compound & space group & system & functional & γ (relative to bulk and molecular H$_2$) [J m-2] \\
\hline
Si (silicon) & - & (110) facet, slab thickness 3.9 Å, H-passivated & MACE-MPA-0 (machine-learned potential) & -0.018 \\
orthorhombic GeSi$_5$ (100) & Imm2, No. 44 & slab thickness 7.8 Å, H-passivated & PET-OMat-S (machine-learned potential) & 0.112 \\
orthorhombic SnGe$_2$C$_3$ (010) & Imm2, No. 44 & slab thickness 5.0 Å, H-passivated & DFT (PBEsol) & -0.283 \\
SiGe & C2/m & (001) surface, 13.4 Å film, hydrogen-capped & DFT (PBEsol) & 0.382 \\